First-principles data

With LAK on r²SCAN geometries, we obtain for InSb (space group F-43m) doped with 9.0×10²⁰ cm⁻³ Be occupying 6.25% of the In sublattice (periodic array of neutral dopants, at the undoped r2SCAN+rVV10 lattice, no spin-orbit coupling) (remark: not checked against measurements) an Ω<sub>cell</sub> × rms hole–dopant matrix element M<sub>kk</sub>′ for k and k′ 0.68 Å⁻¹ apart at 0.27 eV from the band edge of 9 eV Å³.
Calculations on C_N-doped cubic BN (F-43m) at 1.56% N-site occupancy (1.3×10^21 cm^-3) (periodic array of neutral dopants, at the undoped r2SCAN lattice, site symmetry 3m, no spin-orbit coupling) with HSE06 on r²SCAN geometries (remark: not checked against measurements; another form is close in energy, and other methods may prefer it) yield an Ω<sub>cell</sub> × rms hole–dopant matrix element M<sub>kk</sub>′ for k and k′ 0.75 Å⁻¹ apart at 0.30 eV from the band edge of 17 eV Å³.
Calculations on F-43m BP with [Si_P] = 2.7×10²¹ cm⁻³ (6.25% of P sites) (periodic array of neutral dopants, at the undoped r2SCAN lattice, no spin-orbit coupling) with TASK on r²SCAN geometries (remark: not checked against measurements) yield an Ω<sub>cell</sub> × rms hole–dopant matrix element M<sub>kk</sub>′ for k and k′ 0.98 Å⁻¹ apart at 0.48 eV from the band edge of 82 eV Å³.